Task: estimate the DFT-PBEsol result for SnSiO4 (P-421m).
Answer: bulk modulus K 229 GPa

Task: estimate the r²SCAN+D3(BJ) result for monoclinic ordered W0.25Mo0.75S1.5Se0.5 (Cm, No. 8) (biaxial ε_∥ = +1.5%, (100) plane).
Answer: d_max from W to its first coordination shell 2.536 Å and strain perpendicular to the (100) plane -0.575 %